Crystal  System  Method  Remark  Distance from Si to its nearest bonded Co neighbour [Å]  max. Si-Co bond distance [Å]  min. Si-Cl bond length (Cl in adsorbate) [Å]  Longest Si–Cl(ads) bond length [Å]  Length of the Si-Ta bond to the adsorbed species [Å]
(111)-oriented CoSi2 with a bare surface ending in the atomic planes Si, Co, Si  surface Si atom (bonded to 2 Co, and to 2 Cl and Ta of the adsorbate; 0.9 Å above the adsorbate-free surface's top heavy atom) beside reacted TaCl5 (split into Cl3Ta (on Co and Si), Cl (on Si) and Cl (on Co and Si)), at a coverage of 0.91/nm²  r2SCAN+rVV10  other products may be lower  2.24  2.35  2.08  2.35  2.89